formula; space group; theory; remark; N(E) within ~0.2 eV of E_F [states/eV per atom]
L12 TiPt3; Pm-3m; r²SCAN; doubtful; 0.327